{"formula": "hexagonal hafnium nitride Hf3N", "sg": "P6322, No. 182", "xc": "PBEsol", "elastic modulus C33 [GPa]": 297.9, "elastic modulus C44 [GPa]": 83.94, "polycrystalline Poisson's ratio ν (Hill average)": 0.282, "longitudinal acoustic velocity (polycrystalline average) [km s⁻¹]": 4.521, "speed of sound (shear waves, polycrystal) [km s⁻¹]": 2.492, "elastic Debye temperature θ_D [K]": 321.6}
{"formula": "tetragonal mercury cadmium sulfide HgCd2S3", "sg": "I-4m2, No. 119", "xc": "PBEsol", "elastic modulus C33 [GPa]": 72.66, "elastic modulus C44 [GPa]": 25.44, "polycrystalline Poisson's ratio ν (Hill average)": 0.373, "longitudinal acoustic velocity (polycrystalline average) [km s⁻¹]": 3.811, "speed of sound (shear waves, polycrystal) [km s⁻¹]": 1.714, "elastic Debye temperature θ_D [K]": 196.7}
{"formula": "tetragonal AuGeP2", "sg": "I-42d, No. 122", "xc": "PBEsol", "elastic modulus C33 [GPa]": 111.3, "elastic modulus C44 [GPa]": 20.26, "polycrystalline Poisson's ratio ν (Hill average)": 0.413}
{"formula": "trigonal zirconium nickel phosphide ZrNi2P2", "sg": "P-3m1, No. 164", "xc": "PBEsol", "elastic modulus C33 [GPa]": 279.4, "elastic modulus C44 [GPa]": 80.62, "free-carrier plasma energy averaged over all directions [eV]": 5.183, "in-plane Drude plasma frequency [eV]": 4.969, "free-carrier plasma energy in the c direction [eV]": 5.587, "(ρλ)_avg over directions [10⁻¹⁶ Ω m²]": 8.682}
{"formula": "rhombohedral strontium copper germanide Sr2Cu3Ge", "sg": "R-3m, No. 166", "xc": "HSE06", "elastic modulus C33 [GPa]": 62.49, "elastic modulus C44 [GPa]": 14.68, "polycrystalline Poisson's ratio ν (Hill average)": 0.326, "longitudinal acoustic velocity (polycrystalline average) [km s⁻¹]": 3.547, "speed of sound (shear waves, polycrystal) [km s⁻¹]": 1.802, "elastic Debye temperature θ_D [K]": 219.2}
{"formula": "rhombohedral Hf3S2SeTe3", "sg": "R3, No. 146", "xc": "rVV10", "elastic modulus C33 [GPa]": 40.46, "elastic modulus C44 [GPa]": 10.37, "polycrystalline Poisson's ratio ν (Hill average)": 0.242}
{"formula": "MgScCu2Ga2", "sg": "P-3m1", "xc": "PBEsol", "elastic modulus C33 [GPa]": 126.9, "elastic modulus C44 [GPa]": 36.90, "free-carrier plasma energy averaged over all directions [eV]": 5.725, "in-plane Drude plasma frequency [eV]": 5.114, "free-carrier plasma energy in the c direction [eV]": 6.784, "(ρλ)_avg over directions [10⁻¹⁶ Ω m²]": 10.94}
{"formula": "LaAuPdGe2", "sg": "I-4m2", "xc": "PBEsol", "elastic modulus C33 [GPa]": 170.7, "elastic modulus C44 [GPa]": 52.21, "free-carrier plasma energy averaged over all directions [eV]": 5.282, "in-plane Drude plasma frequency [eV]": 4.686, "free-carrier plasma energy in the c direction [eV]": 6.309, "(ρλ)_avg over directions [10⁻¹⁶ Ω m²]": 13.43}
{"formula": "tetragonal AgAlSiO4", "sg": "I-4, No. 82", "xc": "PBEsol", "elastic modulus C33 [GPa]": 103.4, "elastic modulus C44 [GPa]": 38.90, "polycrystalline Poisson's ratio ν (Hill average)": 0.322, "longitudinal acoustic velocity (polycrystalline average) [km s⁻¹]": 5.513, "speed of sound (shear waves, polycrystal) [km s⁻¹]": 2.826, "elastic Debye temperature θ_D [K]": 397.9}
{"formula": "tetragonal GaAsS4", "sg": "I-4, No. 82", "xc": "PBEsol", "elastic modulus C33 [GPa]": 42.00, "elastic modulus C44 [GPa]": 24.43, "polycrystalline Poisson's ratio ν (Hill average)": 0.224, "longitudinal acoustic velocity (polycrystalline average) [km s⁻¹]": 3.450, "speed of sound (shear waves, polycrystal) [km s⁻¹]": 2.058, "elastic Debye temperature θ_D [K]": 237.9}
{"formula": "trigonal Mg-Y-Al-Pb compound MgYAlPb2", "sg": "P3m1, No. 156", "xc": "HSE06", "elastic modulus C33 [GPa]": 91.64, "elastic modulus C44 [GPa]": 30.35, "polycrystalline Poisson's ratio ν (Hill average)": 0.273, "longitudinal acoustic velocity (polycrystalline average) [km s⁻¹]": 3.639, "speed of sound (shear waves, polycrystal) [km s⁻¹]": 2.032, "elastic Debye temperature θ_D [K]": 224.1}
{"formula": "rhombohedral palladium selenide Pd3Se2", "sg": "R32, No. 155", "xc": "HSE06", "elastic modulus C33 [GPa]": 152.4, "elastic modulus C44 [GPa]": 39.70, "polycrystalline Poisson's ratio ν (Hill average)": 0.337, "longitudinal acoustic velocity (polycrystalline average) [km s⁻¹]": 4.079, "speed of sound (shear waves, polycrystal) [km s⁻¹]": 2.022, "elastic Debye temperature θ_D [K]": 254.1}